SevenNet-0 (machine-learned potential) run on Pb3InO (Pm-3m) finished: C11 = 60.73 GPa, C12 = 23.50 GPa, C44 = -1.88 GPa
DFT-PBEsol run on Y₂SiMoO₈ (I4̄) (remark: doubtful: the cell is unstable against strain in DFT) finished: C11 = 239.8 GPa, C12 = 174.0 GPa, C13 = 99.17 GPa, C33 = 240.4 GPa, C44 = 14.85 GPa
HSEsol run on Mo₂NiGa (F4̄3m) finished: C11 = 224.6 GPa, C12 = 238.4 GPa, C44 = 84.35 GPa
PET-OMAD-S (machine-learned potential) run on Ga₄Al₃N₃Sb₄ (R3m) finished: C11 = 47.93 GPa, C12 = 72.81 GPa, C13 = 57.01 GPa, C33 = 132.7 GPa, C44 = 26.20 GPa
SevenNet-0 (machine-learned potential) run on PtNiAl2 (Fm-3m) finished: C11 = 148.2 GPa, C12 = 153.7 GPa, C44 = 20.27 GPa
PBE0+SOC run on HgPbS₂ (P4̄m2) (remark: doubtful: the cell is unstable against strain in DFT) finished: C11 = 61.03 GPa, C12 = 35.35 GPa, C13 = 44.20 GPa, C33 = 60.12 GPa, C44 = -33.02 GPa
DFT-PBEsol run on Cd₃SnTe₄ (I4̄2m) (remark: doubtful: the cell is unstable against strain in DFT) finished: C11 = 43.15 GPa, C12 = 34.05 GPa, C13 = 33.51 GPa, C33 = 43.92 GPa, C44 = -7.82 GPa
PET-OMAD-S (machine-learned potential) run on Mg2V2Zr (I4/mmm) (remark: not the ground state) finished: C11 = 161.4 GPa, C12 = 26.58 GPa, C13 = 49.56 GPa, C33 = 134.7 GPa, C44 = 34.58 GPa